gold indium germanide (Au6InGe) (Fmmm) by PBEsol -> mean atomic volume 18.0 Å³/atom